| formula | space group | case | functional | ⁶⁹Ga nuclear quadrupole coupling eQV_zz/h [MHz] | integrated spin magnetization in the atom's Voronoi volume [electrons] |
|---|---|---|---|---|---|
| wurtzite GaN | P63mc | Cd on Ga's site next to interstitial Li, charge +1, spin 1/2, about Cs symmetry, nucleus: Ga with 4 N at 1.94 Å, 1.94 Å from the atom with the most spin, mean of 2 alike | r2SCAN on HSE06 geometries | 7.51 | -0.003 |